First-principles data

We ran a collision-limit estimate on ωB97M-V//PBE0-D3(BJ) on the gas-phase reaction Ta(CH2Ph)Cl4 → TaCl4 + CH2Ph (remark: not checked against measurements) and found that its log10(k∞,max/s⁻¹) at 200 °C is -0.1, its log10(k∞,max/s⁻¹) at 300 °C is 3.4 and its log10(k∞,max/s⁻¹) at 400 °C is 5.9.
When wurtzite AlN with an aluminum vacancy at a 180° domain wall on the (101̄0) plane (the zigzag inversion boundary IDB*, charge -3, one defect per 93 Å² of wall) is calculated with HSE06 on r2SCAN+rVV10 geometries (remark: not checked against measurements; uncorrected for its images' field, which can attract the wall), the Eb to the domain wall (positive if attractive) is 0.637 eV and the unsigned energy difference of the defect between the two domains is 0.000 eV.